Simulation summary

According to DFT-r2SCAN, an O vacancy near the interface of SiO2 on relaxed Si0.5Ge0.5(001) (0.0 Å into the amorphous SiO2 from interface 1) (remark: one site in one model; shallow levels aren't counted) has a defect charge q stable over the whole Si0.5Ge0.5 bandgap of 0.00 e.